First-principles data

Ta at the Σ17(410)[001] STGB in fcc Cu, 0.79 nm² per solute atom by RPBE (remark: the same calculation in r2SCAN missed its lab check) -> segregation energy from a substitutional site in bulk Cu (negative if bound) (most stable site) -0.79 eV